According to PET-OMat-S (machine-learned potential), tetragonal Pb6CdSe7 (I4/mmm) (remark: without LO-TO splitting) has a highest optical phonon frequency at Γ of 165 cm⁻¹.
According to BLYP, V2WFe (Fm-3m) (remark: without LO-TO splitting) has a highest optical phonon frequency at Γ of 241 cm⁻¹.
According to PET-OMat-S (machine-learned potential), orthorhombic Sr2Rh2Fe (Immm) (remark: not the ground state; without LO-TO splitting) has a highest optical phonon frequency at Γ of 195 cm⁻¹.
According to PBEsol, tetragonal MnNi3Al2 (P4/mmm) (remark: without LO-TO splitting) has a highest optical phonon frequency at Γ of 343 cm⁻¹.
At the PBEsol level, Cd5HgS5Te (P3m1) (remark: without LO-TO splitting) shows a highest optical phonon frequency at Γ of 294 cm⁻¹.
According to PBEsol, UV2 (Fd-3m) (+4.5% uniaxial strain along [001]) (remark: without LO-TO splitting) has a highest optical phonon frequency at Γ of 336 cm⁻¹.
According to GAM, tetragonal CsCuBr2I (I4/mmm) (remark: without LO-TO splitting) has a highest optical phonon frequency at Γ of 239 cm⁻¹.
At the PET-OMat-S (machine-learned potential) level, orthorhombic Co6PdFe (Pmm2) (remark: without LO-TO splitting) shows a highest optical phonon frequency at Γ of 300 cm⁻¹.